Computed values

| Compound | Space group | Case | Functional | Remark | Result |
|---|---|---|---|---|---|
| Mg4SbAs7 | P1 | - | WC | - | cell volume per atom 28.0 Å³/atom |
| Br1 Cd1 H1 O1 | P6_3mc, hexagonal | biaxially strained by +1.5% in the (0001) plane | r²SCAN | - | length of lattice vector a 3.823 Å; unit cell dimension c 10.49 Å; crystallographic density D_x 5.234 g cm⁻³; mean nearest-neighbor separation 1.766 Å; minimum first-shell coordination distance d_min of Cd 2.319 Å; maximum first-shell Cd–neighbour separation r_max 2.319 Å |
| Ag2 Cd1 S1 Sn1 Te3 | Cm, monoclinic | - | GW (G0W0@r²SCAN) | - | theoretical E_g (direct) 0.506 eV |
| Li2TiCl6 | R-3 | on the lattice of Li2HfCl6 | rev-vdW-DF2 | - | minimum optical phonon frequency ω_min at the Γ point (imaginary modes negative) 83.24 cm-1 |
| Hf5 O6 Zr1 | P-6, hexagonal | - | HISS | - | cell volume per atom 12.4 Å³/atom |
| Mo1 S2 | R-3m, rhombohedral | - | r²SCAN+rVV10 | - | density of states within about 0.2 eV of the Fermi energy 0.414 states/eV per atom; average band velocity magnitude at E_F 3.933 10⁵ m/s |
| Ba1 Ni2 O7 Pb2 | I4/mmm, tetragonal | constrained to the BaNi2Sn2O7 lattice | HSE | - | maximum spin magnetic moment on a single atom 1.750 Bohr magnetons |
| Hf2 O6 Ti1 | P-3m1, trigonal | - | PBEsol+DMFT | - | largest local d moment surviving at long times in the paramagnet 0.000 Bohr magnetons; maximum instantaneous local moment of a d shell 1.140 Bohr magnetons |
| Al1 In4 P5 | Imm2, orthorhombic | - | GGA-PBEsol | - | cell volume per atom 24.3 Å³/atom |
| FrPdS2 | Cmcm | - | GGA-PBEsol | doubtful: two programs disagree under PBEsol | formation energy -0.57 eV atom⁻¹ |
| Al4 Ba1 Ga3 | P4/mmm, tetragonal | - | GGA-PBEsol | - | formation energy -0.24 eV atom⁻¹ |
| Hg4 Se5 Sn1 | I-4, tetragonal | constrained to the SnCd4Se5 lattice | LMBJ | - | theoretical E_g (direct) 1.274 eV |